Simulation summary

strontianite (SrCO3) (Pnma), temperature: 300, mass of: O, mass: 40.0 by Boltzmann equation in the hybrid HSE06, with O's mass set to 40 => mean lattice thermal conductivity at 300 K by the Boltzmann equation in HSE06, with one element's mass changed 1.87 W/(m K), lattice thermal conductivity in its best direction at 300 K by the Boltzmann equation in HSE06, with one element's mass changed 1.98 W/(m K), lattice thermal conductivity in its worst direction at 300 K by the Boltzmann equation in HSE06, with one element's mass changed 1.75 W/(m K), ratio of the best direction's lattice thermal conductivity to the worst's at 300 K by the Boltzmann equation in HSE06, with one element's mass changed 1.13, mean lattice thermal conductivity with one isotope of each element at 300 K by the Boltzmann equation in HSE06, with one element's mass changed 1.93 W/(m K), mean width of the phonons, as a share of their frequency, at 300 K by the Boltzmann equation in HSE06, with one element's mass changed 3.37 %
CaCrTeO6 (Cc), temperature: 300, mass of: Ca, mass: 139.0 by Boltzmann equation in the hybrid HSE06, with Ca's mass set to 139 (remark: without scattering by spins) => mean lattice thermal conductivity at 300 K by the Boltzmann equation in HSE06, with one element's mass changed 4.41 W/(m K), lattice thermal conductivity in its best direction at 300 K by the Boltzmann equation in HSE06, with one element's mass changed 5.40 W/(m K), lattice thermal conductivity in its worst direction at 300 K by the Boltzmann equation in HSE06, with one element's mass changed 2.91 W/(m K), ratio of the best direction's lattice thermal conductivity to the worst's at 300 K by the Boltzmann equation in HSE06, with one element's mass changed 1.85, mean lattice thermal conductivity with one isotope of each element at 300 K by the Boltzmann equation in HSE06, with one element's mass changed 4.47 W/(m K), lattice thermal conductivity along a at 300 K by the Boltzmann equation in HSE06, with one element's mass changed 5.39 W/(m K)
TiGeO₄ (Cmmm), temperature: 300, mass of: Ge, mass: 300.0 by Boltzmann equation in the hybrid HSE06, with Ge's mass set to 300 => mean lattice thermal conductivity at 300 K by the Boltzmann equation in HSE06, with one element's mass changed 18.59 W/(m K), lattice thermal conductivity in its best direction at 300 K by the Boltzmann equation in HSE06, with one element's mass changed 25.69 W/(m K), lattice thermal conductivity in its worst direction at 300 K by the Boltzmann equation in HSE06, with one element's mass changed 14.23 W/(m K), ratio of the best direction's lattice thermal conductivity to the worst's at 300 K by the Boltzmann equation in HSE06, with one element's mass changed 1.81, mean lattice thermal conductivity with one isotope of each element at 300 K by the Boltzmann equation in HSE06, with one element's mass changed 19.63 W/(m K), mean width of the phonons, as a share of their frequency, at 300 K by the Boltzmann equation in HSE06, with one element's mass changed 2.12 %
PbZn₂SiN₄ (Pmn2₁), temperature: 300, mass of: Pb, mass: 118.7 by Boltzmann equation in the hybrid HSE06, with Pb's mass set to 118.7 => mean lattice thermal conductivity at 300 K by the Boltzmann equation in HSE06, with one element's mass changed 31.51 W/(m K), lattice thermal conductivity in its best direction at 300 K by the Boltzmann equation in HSE06, with one element's mass changed 34.08 W/(m K), lattice thermal conductivity in its worst direction at 300 K by the Boltzmann equation in HSE06, with one element's mass changed 26.70 W/(m K), ratio of the best direction's lattice thermal conductivity to the worst's at 300 K by the Boltzmann equation in HSE06, with one element's mass changed 1.28, mean lattice thermal conductivity with one isotope of each element at 300 K by the Boltzmann equation in HSE06, with one element's mass changed 32.53 W/(m K), mean width of the phonons, as a share of their frequency, at 300 K by the Boltzmann equation in HSE06, with one element's mass changed 0.77 %
Fe₂GeO₄ (iron orthogermanate) (Fd3̄m), temperature: 300, mass of: O, mass: 4.0 by Boltzmann equation in the hybrid HSE06, with O's mass set to 4 (remark: without scattering by spins, k-mesh untested) => mean lattice thermal conductivity at 300 K by the Boltzmann equation in HSE06, with one element's mass changed 19.06 W/(m K), lattice thermal conductivity in its best direction at 300 K by the Boltzmann equation in HSE06, with one element's mass changed 19.78 W/(m K), lattice thermal conductivity in its worst direction at 300 K by the Boltzmann equation in HSE06, with one element's mass changed 17.63 W/(m K), ratio of the best direction's lattice thermal conductivity to the worst's at 300 K by the Boltzmann equation in HSE06, with one element's mass changed 1.12, mean lattice thermal conductivity with one isotope of each element at 300 K by the Boltzmann equation in HSE06, with one element's mass changed 19.60 W/(m K), lattice thermal conductivity along a at 300 K by the Boltzmann equation in HSE06, with one element's mass changed 19.78 W/(m K)
pyrochlore yttrium pyrogermanate (Fd3̄m), temperature: 300, grain: 20, mass of: O, mass: 16.5 by Boltzmann equation in the hybrid HSE06, with O's mass set to 16.5 => mean lattice thermal conductivity at 300 K by the Boltzmann equation in HSE06, with one element's mass changed 6.01 W/(m K), lattice thermal conductivity in its best direction at 300 K by the Boltzmann equation in HSE06, with one element's mass changed 6.01 W/(m K), lattice thermal conductivity in its worst direction at 300 K by the Boltzmann equation in HSE06, with one element's mass changed 6.01 W/(m K), ratio of the best direction's lattice thermal conductivity to the worst's at 300 K by the Boltzmann equation in HSE06, with one element's mass changed 1.00, mean lattice thermal conductivity with one isotope of each element at 300 K by the Boltzmann equation in HSE06, with one element's mass changed 6.04 W/(m K), mean width of the phonons, as a share of their frequency, at 300 K by the Boltzmann equation in HSE06, with one element's mass changed 2.47 %
Zn₂NI (Pnma), temperature: 300, mass of: N, mass: 65.0 by Boltzmann equation in the hybrid HSE06, with N's mass set to 65 => mean lattice thermal conductivity at 300 K by the Boltzmann equation in HSE06, with one element's mass changed 1.21 W/(m K), lattice thermal conductivity in its best direction at 300 K by the Boltzmann equation in HSE06, with one element's mass changed 1.42 W/(m K), lattice thermal conductivity in its worst direction at 300 K by the Boltzmann equation in HSE06, with one element's mass changed 1.02 W/(m K), ratio of the best direction's lattice thermal conductivity to the worst's at 300 K by the Boltzmann equation in HSE06, with one element's mass changed 1.39, mean lattice thermal conductivity with one isotope of each element at 300 K by the Boltzmann equation in HSE06, with one element's mass changed 1.23 W/(m K), mean width of the phonons, as a share of their frequency, at 300 K by the Boltzmann equation in HSE06, with one element's mass changed 5.78 %
chalcopyrite silver aluminum telluride, temperature: 300, grain: 20, mass of: Ag, mass: 6.9 by Boltzmann equation in the hybrid HSE06, with Ag's mass set to 6.9 => mean lattice thermal conductivity at 300 K by the Boltzmann equation in HSE06, with one element's mass changed 4.93 W/(m K), lattice thermal conductivity in its best direction at 300 K by the Boltzmann equation in HSE06, with one element's mass changed 4.97 W/(m K), lattice thermal conductivity in its worst direction at 300 K by the Boltzmann equation in HSE06, with one element's mass changed 4.84 W/(m K), ratio of the best direction's lattice thermal conductivity to the worst's at 300 K by the Boltzmann equation in HSE06, with one element's mass changed 1.03, mean lattice thermal conductivity with one isotope of each element at 300 K by the Boltzmann equation in HSE06, with one element's mass changed 5.05 W/(m K), mean width of the phonons, as a share of their frequency, at 300 K by the Boltzmann equation in HSE06, with one element's mass changed 2.79 %
Cu₂HgGeTe₂Se₂ (C2), temperature: 300, mass of: Hg, mass: 112.4 by Boltzmann equation in the hybrid HSE06, with Hg's mass set to 112.4 (remark: k-mesh untested) => mean lattice thermal conductivity at 300 K by the Boltzmann equation in HSE06, with one element's mass changed 2.41 W/(m K), lattice thermal conductivity in its best direction at 300 K by the Boltzmann equation in HSE06, with one element's mass changed 2.59 W/(m K), lattice thermal conductivity in its worst direction at 300 K by the Boltzmann equation in HSE06, with one element's mass changed 2.08 W/(m K), ratio of the best direction's lattice thermal conductivity to the worst's at 300 K by the Boltzmann equation in HSE06, with one element's mass changed 1.24, mean lattice thermal conductivity with one isotope of each element at 300 K by the Boltzmann equation in HSE06, with one element's mass changed 2.43 W/(m K), lattice thermal conductivity along a at 300 K by the Boltzmann equation in HSE06, with one element's mass changed 2.31 W/(m K)
VO (Pmmn), temperature: 300, grain: 20, mass of: O, mass: 4.0 by Boltzmann equation in the hybrid HSE06, with O's mass set to 4 (remark: without scattering by spins) => mean lattice thermal conductivity at 300 K by the Boltzmann equation in HSE06, with one element's mass changed 117.81 W/(m K), lattice thermal conductivity in its best direction at 300 K by the Boltzmann equation in HSE06, with one element's mass changed 146.51 W/(m K), lattice thermal conductivity in its worst direction at 300 K by the Boltzmann equation in HSE06, with one element's mass changed 86.48 W/(m K), ratio of the best direction's lattice thermal conductivity to the worst's at 300 K by the Boltzmann equation in HSE06, with one element's mass changed 1.69, mean lattice thermal conductivity with one isotope of each element at 300 K by the Boltzmann equation in HSE06, with one element's mass changed 117.95 W/(m K), lattice thermal conductivity along a at 300 K by the Boltzmann equation in HSE06, with one element's mass changed 146.51 W/(m K)
Al₂SnTe (I4̄2d), temperature: 300, mass of: Al, mass: 69.7 by Boltzmann equation in the hybrid HSE06, with Al's mass set to 69.7 => mean lattice thermal conductivity at 300 K by the Boltzmann equation in HSE06, with one element's mass changed 11.90 W/(m K), lattice thermal conductivity in its best direction at 300 K by the Boltzmann equation in HSE06, with one element's mass changed 12.33 W/(m K), lattice thermal conductivity in its worst direction at 300 K by the Boltzmann equation in HSE06, with one element's mass changed 11.05 W/(m K), ratio of the best direction's lattice thermal conductivity to the worst's at 300 K by the Boltzmann equation in HSE06, with one element's mass changed 1.12, mean lattice thermal conductivity with one isotope of each element at 300 K by the Boltzmann equation in HSE06, with one element's mass changed 12.11 W/(m K), mean width of the phonons, as a share of their frequency, at 300 K by the Boltzmann equation in HSE06, with one element's mass changed 0.80 %
chromium vanadate-III, temperature: 300, grain: 50, mass of: Cr, mass: 300.0 by Boltzmann equation in the hybrid HSE06, with Cr's mass set to 300 (remark: without scattering by spins) => mean lattice thermal conductivity at 300 K by the Boltzmann equation in HSE06, with one element's mass changed 25.40 W/(m K), lattice thermal conductivity in its best direction at 300 K by the Boltzmann equation in HSE06, with one element's mass changed 28.78 W/(m K), lattice thermal conductivity in its worst direction at 300 K by the Boltzmann equation in HSE06, with one element's mass changed 22.32 W/(m K), ratio of the best direction's lattice thermal conductivity to the worst's at 300 K by the Boltzmann equation in HSE06, with one element's mass changed 1.29, mean lattice thermal conductivity with one isotope of each element at 300 K by the Boltzmann equation in HSE06, with one element's mass changed 25.92 W/(m K), lattice thermal conductivity along a at 300 K by the Boltzmann equation in HSE06, with one element's mass changed 25.11 W/(m K)
pyrochlore dysprosium stannate, temperature: 300, grain: 20, mass of: Dy, mass: 120.0 by Boltzmann equation in the hybrid HSE06, with Dy's mass set to 120 => mean lattice thermal conductivity at 300 K by the Boltzmann equation in HSE06, with one element's mass changed 3.10 W/(m K), lattice thermal conductivity in its best direction at 300 K by the Boltzmann equation in HSE06, with one element's mass changed 3.10 W/(m K), lattice thermal conductivity in its worst direction at 300 K by the Boltzmann equation in HSE06, with one element's mass changed 3.10 W/(m K), ratio of the best direction's lattice thermal conductivity to the worst's at 300 K by the Boltzmann equation in HSE06, with one element's mass changed 1.00, mean lattice thermal conductivity with one isotope of each element at 300 K by the Boltzmann equation in HSE06, with one element's mass changed 3.10 W/(m K), mean width of the phonons, as a share of their frequency, at 300 K by the Boltzmann equation in HSE06, with one element's mass changed 4.70 %
Li2SiS3 (Cmc21), temperature: 300, mass of: Li, mass: 63.5 by Boltzmann equation in the hybrid HSE06, with Li's mass set to 63.5 => mean lattice thermal conductivity at 300 K by the Boltzmann equation in HSE06, with one element's mass changed 2.76 W/(m K), lattice thermal conductivity in its best direction at 300 K by the Boltzmann equation in HSE06, with one element's mass changed 3.33 W/(m K), lattice thermal conductivity in its worst direction at 300 K by the Boltzmann equation in HSE06, with one element's mass changed 2.29 W/(m K), ratio of the best direction's lattice thermal conductivity to the worst's at 300 K by the Boltzmann equation in HSE06, with one element's mass changed 1.45, mean lattice thermal conductivity with one isotope of each element at 300 K by the Boltzmann equation in HSE06, with one element's mass changed 2.81 W/(m K), mean width of the phonons, as a share of their frequency, at 300 K by the Boltzmann equation in HSE06, with one element's mass changed 3.29 %
MgZrO3 (R-3), temperature: 300, mass of: Zr, mass: 118.7 by Boltzmann equation in the hybrid HSE06, with Zr's mass set to 118.7 => mean lattice thermal conductivity at 300 K by the Boltzmann equation in HSE06, with one element's mass changed 7.97 W/(m K), lattice thermal conductivity in its best direction at 300 K by the Boltzmann equation in HSE06, with one element's mass changed 8.00 W/(m K), lattice thermal conductivity in its worst direction at 300 K by the Boltzmann equation in HSE06, with one element's mass changed 7.93 W/(m K), ratio of the best direction's lattice thermal conductivity to the worst's at 300 K by the Boltzmann equation in HSE06, with one element's mass changed 1.01, mean lattice thermal conductivity with one isotope of each element at 300 K by the Boltzmann equation in HSE06, with one element's mass changed 8.10 W/(m K), mean width of the phonons, as a share of their frequency, at 300 K by the Boltzmann equation in HSE06, with one element's mass changed 2.01 %
TlSc₃N₂ (P6₃/mmc), temperature: 300, mass of: Tl, mass: 27.0 by Boltzmann equation in the hybrid HSE06, with Tl's mass set to 27 (remark: without scattering by electrons; metallic, and in good metals electrons carry most of the heat; the lattice part leaves out scattering by electrons, so may be too high) => mean lattice thermal conductivity at 300 K by the Boltzmann equation in HSE06, with one element's mass changed 21.89 W/(m K), lattice thermal conductivity in its best direction at 300 K by the Boltzmann equation in HSE06, with one element's mass changed 27.78 W/(m K), lattice thermal conductivity in its worst direction at 300 K by the Boltzmann equation in HSE06, with one element's mass changed 10.11 W/(m K), ratio of the best direction's lattice thermal conductivity to the worst's at 300 K by the Boltzmann equation in HSE06, with one element's mass changed 2.75, mean lattice thermal conductivity with one isotope of each element at 300 K by the Boltzmann equation in HSE06, with one element's mass changed 21.94 W/(m K), lattice thermal conductivity along a at 300 K by the Boltzmann equation in HSE06, with one element's mass changed 27.78 W/(m K)